We ran PBEsol on CoCuAl3 in I4mm (-2% biaxial strain in the (001) plane) and found that its mean atomic volume is 13 Å3/atom.

We ran PBEsol on LaLuO₆Y₂ in #6 (-1% uniaxial deformation along [010]) and found that its mean atomic volume is 14 Å3/atom.